Calculated properties

1. fully NH-covered TiN(111), with NH on the N sites that continue the bulk lattice, C atom (in C6H18N3Zr; bonded to 3 H and N; one of 6 alike) of the adsorbed product of the step N-H* + Zr(NMe2)4 → N-Zr(NMe2)3* + HNMe2, θ = 1.08 nm⁻²: r2SCAN+rVV10 (remark: an idealized termination; the product may have lower forms) shortest C–H bond length 1.09 Å, largest bond length d(C–H) 1.11 Å, C–N bond length 1.45 Å, height h above the top non-H atom of the adsorbate-free slab 3.5 Å